Computed values

diamond cubic Si (Fd-3m), N on Si's site next to interstitial O, charge +1, atom: Si with 1 O at 1.61 Å, 1 N at 1.93 Å and 2 Si at 2.40 Å, 1.6 Å from the defect by HSE06 ΔSCF on r2SCAN geometries (remark: such values missed their lab check; one k-point can split like atoms by about 0.3 eV; the frozen core may make Si's shifts 10 to 20% too large) → EB(Si 2p) − EB(Si 2p, perfect crystal) 2.08 eV
nitrogen-containing SiO2 on the (001) surface of silicon, mean line of the regular Si atoms inside the amorphous SiO2 in a stack by PBEsol ΔSCF on HSE06 geometries (remark: one small model of the interface; the frozen core made Si's shifts 12% too large in test molecules; includes this model's interface dipole) → Si 2p chemical shift from the average binding energy in the bulk-like region of the elemental Si 3.76 eV